Compound	Symmetry	Theory	Remark	Result
Ga2SnTe	I-42d	PBEsol+D3	-	heat of formation -0.13 eV per atom
CrHfMo₃Zr	R3m	HSE06	-	computed VBM–CBM gap 0.00 eV
Cu₅TeY	P4/mmm	WC	-	density of electronic states g(E) within roughly 0.2 eV on either side of the Fermi level 0.538 states/eV per atom
C₅GeSi₆	P31m	rMGGAC	doubtful: the run may have ended in a false, metastable or unconverged electronic or spin state	computed VBM–CBM gap 2.11 eV